optB88-vdW//r²SCAN+rVV10 predicts that Si2Cl6 adsorbed on a full inhibitor layer of (dimethylamino)trimethylsilane (bound by SiMe3(NMe2) → SiC5H14N* + ½ H2; 2.0 per nm²) on bare W(110) (1.48 nm² cell) (remark: not checked against measurements; it binds more strongly between the inhibitors) has an adsorption energy for molecular (undissociated) adsorption, negative if favourable of -0.68 eV.

B2GP-PLYP-D3(BJ)//ωB97X-D3(BJ) gives the gas-phase dissociation HfF3(NMe2) → HfF2(NMe2) + F (remark: not checked against measurements) a D_0 of 6.87 eV.

vdW-DF2 gives Mo(NtBu)2(NMe2)2 adsorbed on bare RuO2(110) (coverage 0.85 per nm², reacted: split into MoC10H24N3 (on O and Ru) and C2H6N (on Ru), 1 Mo-N bond opened) (remark: the same calculation in r2SCAN+rVV10 missed its lab check; other products may be lower) an E_ads for reactive adsorption from the gas phase (negative if exothermic) of -3.39 eV.

ωB97M-V/SMD//B3LYP-D4 gives the aqueous cleavage of the Si-N bond of Si(SiH3)(NH2)2-NHSiH3 (a cluster model of silicon-rich nitride) by H3PO4 (3 further explicit waters, etchant at 1 mol/L, associative path) (remark: this method missed its lab check; the change with temperature is unreliable; probably overstates the barrier, as another protonated group would leave first; ωB97M-V's Si-N barriers are far below those from measured etch rates) a Δ‡G at 80 °C (greatest increase from the reactants or any preceding local minimum) of 69.8 kJ mol⁻¹, a log10 of the Eyring rate constant per bond (s⁻¹) at 80 °C and 1 M etchant of 2.5, a Δ‡G at 160 °C (greatest increase from the reactants or any preceding local minimum) of 72.7 kJ mol⁻¹ and a log10 of the Eyring rate constant per bond (s⁻¹) at 160 °C and 1 M etchant of 4.2.

detailed balance with unit sticking on optB88-vdW//rev-vdW-DF2 gives CH2CCHCCH adsorbed on Ni/Si-terminated NiSi(111) (remark: the same calculation in rev-vdW-DF2 missed its lab check on binding energies) a log10 k_des (s⁻¹) at 200 °C of -24.4, a log10 k_des (s⁻¹) at 300 °C of -16.6 and a log10 k_des (s⁻¹) at 400 °C of -11.2.

RPBE predicts that Rh/Rh(111), single adatom at an A-type step with alternating Rh and Sn edge atoms (remark: the same calculation in r2SCAN+rVV10 missed its lab check on barriers; the added element's arrangement is assumed) has an activation energy for adatom hopping on the upper terrace of 0.123 eV, a hopping activation energy along the base of the step of 0.602 eV, a step-descent barrier by hopping, from the upper step edge of 0.753 eV, an Ehrlich–Schwoebel barrier for hopping (step-descent saddle energy minus terrace saddle energy) of 0.632 eV, a step-down diffusion barrier via atomic exchange, relative to the upper-edge site of 0.179 eV and an EES (exchange), descent saddle relative to terrace saddle of 0.058 eV.

scalar-relativistic r²SCAN gives an isolated pair of neutral Be and B atoms (lowest electronic state found, the interaction energy over the bare nuclei's repulsion) (remark: not checked against measurements) a Coulomb screening function at an internuclear distance of 1.2 Å of 0.0132, a Coulomb screening function at an internuclear distance of 1.3 Å of 0.00486, a Coulomb screening function at an internuclear distance of 1.4 Å of -0.00110 and a Coulomb screening function at an internuclear distance of 1.5 Å of -0.00510.

optB86b-vdW on r²SCAN geometries gives Al migration by the interstitial mechanism in Ti2CN in I41/amd (an ordered alloy) (remark: not checked against measurements) a diffusion barrier along [100] of 1.29 eV, an Em (3D) of 2.11 eV and a transition-state solution energy of Al, highest saddle, vs. elemental bulk Al of 8.59 eV.

HSE06-D3(BJ)//r²SCAN+rVV10 predicts that tricarbonyl(trimethylenemethane)ruthenium adsorbed on a full inhibitor layer of acetylacetone (enol) (bound by Hacac + NH2* → C5H7O2* + NH3; 3.4 per nm²), less one molecule per cell, on a-Si3N4 slab terminated by NH2 (4.3 nm⁻²) and NH (4.3 nm⁻²) (1.16 nm² cell) (remark: not checked against measurements; one patch of a glass that a learned potential made; the slab has a lower form) has an adsorption energy for molecular (undissociated) adsorption, negative if favourable of -0.58 eV.

PBE0-D3(BJ)//ωB97X-D3(BJ) predicts that the electron-impact fragmentation of WF3(NH2) gas into the positive ion WF3⁺ and the negative ion NH2⁻ (remark: not checked against measurements; a ground state's spin is unsure) has a thermodynamic energy threshold E_thr at 0 K of 11.53 eV.

PBE0-D3(BJ)//ωB97X-D3(BJ) predicts that the gas-phase dissociative ionization e⁻ + AlCl3(NCMe) → AlCl3⁺ + MeCN + 2 e⁻ (NCMe: acetonitrile) (remark: not checked against measurements) has a thermodynamic energy threshold E_thr at 0 K of 12.46 eV.

CCSD(T)//ωB97X-D3(BJ) predicts that the gas-phase dissociative ionization e⁻ + GaH(NMe2) → GaH + NMe2⁺ + 2 e⁻ (remark: not checked against measurements; a ground state's spin is unsure; the ion is taken intact, though it has a lower isomer) has a thermodynamic energy threshold E_thr at 0 K of 10.63 eV.

r²SCAN+rVV10 gives an R-type H-MoTe2 homobilayer undergoing interlayer translation from AbA BcB to AbA CaC registry (at +2% biaxial strain, sites lettered from the bottom, anions in capitals) (remark: not checked against measurements) a strained lattice constant a (fixed at the isolated layer's value at this strain) of 3.607 Å, a shift in the vacuum electrostatic potential step, Δ(V_above − V_below) of 122.3 mV, a switchable 2D polarization (half the absolute change in out-of-plane dipole moment per unit area) of 0.541 pC/m, an interlayer cohesive energy of 20.73 meV/Å^2, an E_barrier for interlayer sliding of 20.56 meV per unit cell and an areal sliding energy barrier of 1.824 meV/Å^2.

binary-encounter-Bethe (BEB) theory on Hartree-Fock orbitals with an ωB97M-V threshold gives gaseous SiH3(OiPr) (name: isopropoxysilane) (remark: not checked against measurements) a total electron-impact ionization cross section at the peak of 13.1 Å² and an energy of the electron-impact ionisation cross-section maximum of 76 eV.

HSE gives B on P's site in zinc-blende GaP in F-43m (remark: a further charge may be stable) a highest stable charge state of 0.00 e and a minimum stable charge q_min of -2 e.

r²SCAN predicts that He migration by the interstitial mechanism in Cu in Fm-3m (at the highest saddle for diffusion in three dimensions, He next to 3 Cu) has a He Bader charge of -0.11 e and a QTAIM atomic basin volume of He of 3.8 Å3.

PBEsol ΔSCF on r²SCAN+rVV10 geometries predicts that an O atom (in C2H3O2; bonded to C; accepting 2 H bonds from O) of reacted acetic acid (split into C2H3O2 (on Hf) and H (on O)) on hydroxylated monoclinic HfO2(001) surface (7.6 bridging OH/nm²) (coverage 0.95 per nm²) (remark: not checked against measurements; other products may be lower) has an O 1s core-electron binding energy shift (ΔCEBE) relative to O bound to C in an isolated AcOH molecule of -1.48 eV.

PBEsol ΔSCF on r²SCAN+rVV10 geometries gives an O atom (in ClMoO2; bonded to Mo; accepting an H bond from O) of the adsorbed product of the step O-H* + MoO2Cl2 → O-MoO2Cl* + HCl on hydroxylated anatase TiO2(001), with 4.7 terminal OH per nm² (coverage 0.78 per nm²) (remark: its lab check passed, but had no case like this; the real surface's full reconstruction is left out; the product may have lower forms) a binding energy Eb of the oxygen 1s level with respect to the vacuum level of the surface without adsorbates (calibrated to one measured line) of 537.01 eV and an oxygen 1s core-electron binding energy shift (ΔCEBE) from the same level in the substrate of 1.32 eV.

r²SCAN predicts that an O atom (bonded to 3 In; 3.75 Å from the defect) at interstitial H (charge +1; as a hydroxyl; nearest metals In at 2.6 Å, In at 2.6 Å, In at 2.6 Å, In at 3.1 Å and In at 3.5 Å) in amorphous In2O3 (remark: not checked against measurements; a learned potential made the glass; without the cell's charged background, about 0.2 eV higher per unit of positive charge; with the core hole its sign may differ) has an O 1s binding energy shift in the initial-state approximation, relative to the O mean in the pristine film of 0.37 eV and a defect-induced initial-state shift in the O 1s binding energy of the same atom of 0.30 eV.

r²SCAN predicts that an O atom (bonded to 1 In, 1 Ga and 1 Zn; 3.72 Å from the defect) at interstitial H (charge -1; as a hydroxyl; nearest metals Ga at 2.4 Å, In at 2.6 Å, Ga at 2.7 Å, Zn at 2.8 Å and In at 3.3 Å) in a-InGaZnO4 (remark: such values missed their lab check; a learned potential made the glass; it may ionize in a larger cell; metals trap two of the electrons, and in HSE06 such forms are almost never as stable as charge +1) has a ¹⁷O NMR quadrupolar coupling parameter C_Q of 5.08 MHz and an EFG asymmetry parameter η of 0.45.

PBEsol on HSE06 geometries predicts that F incorporated on the As sublattice (F(As)) in zinc-blende gallium(III) arsenide in No. 216 (charge +1, spin 1/2, about Cs symmetry, nucleus: As with 4 Ga at 2.45 to 2.48 Å, 2.48 Å from the atom with the most spin) (remark: this charge is never the stable one; the isotropic part lacks core polarization; in a test radical the isotropic part was over 25% off the all-electron value) has an isotropic hyperfine coupling to arsenic-75 of 43.6 MHz and a ⁷⁵As anisotropic hyperfine constant b (A∥ = a + 2b) of 9.43 MHz.

r²SCAN+rVV10 gives an inhibitor layer of phenylphosphonic acid (bound by PhPO3H2 → PC6H6O3* + ½ H2) on bare Ru(0001) (1.57 nm² cell, 0.6 molecules per nm²) a mean oxygen-ruthenium bond length to the surface of 2.11 Å, a mean carbon-ruthenium bond length to the surface of 2.14 Å, a mean qB of the largest adsorbed fragment of each molecule of -1.09 e and a dipole moment change per cell with respect to the uninhibited surface (positive end outward = positive) of 0.63 e Å.

transition-state theory on optB88-vdW//r²SCAN+rVV10 (no better than guessing on published processes) predicts that the initial uptake of trichloro(cyclopentadienyl)hafnium after the inhibitor aniline (100 Pa; a layer with a one-molecule gap in each cell wherever it stays) on bare W(110) versus amorphous SiO2 with 4.1 OH per nm² (precursor at 10 Pa) (remark: r2SCAN+rVV10 missed its lab check on sticking probabilities; first steps on ideal surfaces, not a film's selectivity; one patch of a glass that a learned potential made; the slab has a lower form; this approach missed its lab check on selectivity; uptake on SiO2 may be too low; uptake on W(110) may be too high) has a log10 of the uptake selectivity for W(110) over SiO2 (ratio of rates) at 150 °C of 0.2, a log10 of the uptake selectivity for W(110) over SiO2 (ratio of rates) at 250 °C of 1.0 and a log10 of the uptake selectivity for W(110) over SiO2 (ratio of rates) at 350 °C of 1.7.

r²SCAN+rVV10 gives one CH4 molecule on free-standing nanoporous graphene (one C6 ring removed, 6 pore-edge C atoms replaced by N) (remark: the molecule can also react with the sheet) a zero-point contribution to the permeation TS energy with respect to the isolated gas-phase species of 0.100 eV.

HSE06 ΔSCF on r²SCAN+rVV10 geometries gives an F atom (bonded to Si of the surface; one of 2 alike) of reacted F2 (split into 2 × F (on Si)) on Si(100)-(2×1), with one NH2 and one H on each dimer, and every NH2 on the same side of the row (coverage 0.85 per nm²) (remark: other products may be lower) a binding energy Eb of the fluorine 1s level with respect to the vacuum level of the surface without adsorbates (calibrated to one measured line) of 689.84 eV.

a collision-limit estimate on PBE0-D3(BJ) predicts that the gas-phase reaction NbI4 → NbI3 + I (remark: not checked against measurements) has an upper-bound log10 k(p→∞) at 200 °C, with k in s⁻¹ of -12.6, an upper-bound log10 k(p→∞) at 300 °C, with k in s⁻¹ of -7.3 and an upper-bound log10 k(p→∞) at 400 °C, with k in s⁻¹ of -3.6.

r²SCAN+rVV10 predicts that the reaction O-H* + Ru(C6H6)(chd) → O-Ru(chd)(C6H6·H)* (Ru(C6H6)(chd) = (benzene)(1,3-cyclohexadiene)ruthenium) on amorphous Ta2O5 surface bearing 4.7 OH groups per nm² (1.27 nm² cell) (remark: this method missed its lab check on barriers; a lower path may exist; one patch of a glass that a learned potential made; the slab has a lower form) has an activation energy Ea referenced to the adsorbed state of 1.55 eV and a transition-state energy relative to the separated reactants of 0.31 eV.

HSE predicts that a single oxygen vacancy with an added NH unit near the amorphous HfO2/amorphous In2O3 heterointerface (5.4 Å into the amorphous HfO2 from interface 1) (remark: one site in one model; a metastable level; the passivant doesn't stay bonded at the defect; a nearby site is lower; a lower state of another sort isn't counted; includes a wider rearrangement of the stack; this method missed its lab check) has a +3/+2 CTL referenced to the VBM of amorphous In2O3 of 1.37 eV and a +2/+1 CTL referenced to the VBM of amorphous In2O3 of 1.98 eV.

r²SCAN-D4//ωB97X-D3(BJ) gives the gas-phase electron-impact dissociative ionization CCl2Br + e⁻ → Br⁺ + CCl2 + 2e⁻ (remark: not checked against measurements) a thermodynamic energy threshold E_thr at 0 K of 14.26 eV.

RPBE//r²SCAN+rVV10 gives the reaction O(surface) + 2 HF(g) → 2 F(surface) + H2O(g) on amorphous SiO2 with F (rearranged, 0.7 O replaced per nm², 2 F added per O removed) (1.45 nm² cell) (remark: not checked against measurements; one patch of a glass that a learned potential made) a coverage-averaged reaction energy, 0 → this coverage of -1.25 eV.

r²SCAN predicts that an H atom (neighbours In at 1.97 Å (which has 6 O), In at 2.03 Å (5 O), In at 2.08 Å (4 O); nearest O at 2.61 and 2.62 Å) at an O vacancy holding two H (charge 0; as two H on metals; the missing O was bonded to 3 In; nearest metals In at 1.9 Å, In at 2.1 Å, In at 2.1 Å, In at 3.7 Å and In at 3.7 Å) in a-InGaO (In:Ga = 3:1) (remark: such values missed their lab check, which had only other elements; a learned potential made the glass) has a C_Q(²H) of -0.037 MHz and an EFG asymmetry parameter η of 0.23.

PBEsol on r²SCAN+rVV10 geometries gives an unsupported (111) nanosheet comprising 5 cationic layers of orthorhombic Pca21-ZrO2 (polar axis c, with 1 × (F⁻ added on the positive face and H⁺ added on the negative face) per 46 Å² cell) (remark: not checked against measurements) a surface formation energy (mean of both faces, relative to the crystal and free HF at 0 K) of 0.85 J/m², a relative energy ΔE taking the bulk m-phase (P21/c) and isolated HF at 0 K as zero of 295.3 meV per cation, a relative energy of the parent bulk polymorph, referenced to bulk monoclinic P21/c of 52.3 meV per cation and a HF adsorption energy per pair of charges placed on the faces, relative to the clean slab (negative if exothermic) of -2.515 eV.